Simulation summary

[r2SCAN] IrCoFeNb (Pmmm): net magnetic moment = 0.69 μB/atom
[r²SCAN+rVV10] C20H20CoN2O8 (P-1): net magnetic moment = 0.00 μB/atom
[r2SCAN] In3Ti7 (C2/m): net magnetic moment = 0.00 μB/atom
[r²SCAN+U] PuZnCsCl6 (P312): net magnetic moment = 0.56 μB/atom